r2SCAN meta-GGA gives LaTh31 (Pm-3m) a theoretical energy gap of 0.00 eV.
r²SCAN+U+rVV10 predicts that the (111) surface of Lu2NiMnO6 (P21/c) has a depth of the conduction band minimum below the vacuum level in semilocal DFT of 4.60 eV and an ionisation potential from a semi-local functional of 6.77 eV.
r2SCAN meta-GGA predicts that LaAgAl2(131) surface (Cmcm) has a surface energy per unit area of 1.08 J/m².
r2SCAN meta-GGA gives TiPdCu2 (Pmmn) a volume per atom of 13.4 Å³ per atom.
r2SCAN meta-GGA gives Ho4Mg3Ni2 (P2/m) a Wulff shape elongation of 1.16, a flatness of the equilibrium crystal habit of 1.117, a fraction of the Wulff shape covered by the predominant {hkl} family of 18 %, a Wulff-averaged surface energy of 1.04 J/m², a formation energy of a 5 nm nanoparticle of -0.073 eV atom⁻¹ and a sphericity of the Wulff shape of 0.93.
r²SCAN+rVV10 gives CrB-type ScGa(111) surface a surface energy per unit area of 1.43 J/m².
r2SCAN meta-GGA predicts that the (0001) surface of BiInS2 (R-3m) has a surface energy per unit area of 0.11 J/m².
r2SCAN meta-GGA gives Zr3CSb (Cmcm) a volumetric mass density of 7.20 g/cm^3, a ΔE vs. competing phases of -39 meV atom⁻¹, a cohesive energy of 6.35 eV atom⁻¹ and a total density of states (TDOS) at EF of 0.45 per eV per atom.